Calculated properties

a-InZnO (In:Zn = 1:3), In atom (bonded to 5 O at 2.04 to 2.21 Å), quenched, defect-free, sample ID 5 by r2SCAN meta-GGA (remark: such values missed their lab check, which had only other elements; a learned potential made the glass; the sign means little, as η is near 1) => quadrupole coupling constant C_Q of ¹¹⁵In 294 MHz, electric-field-gradient (EFG) asymmetry η 0.93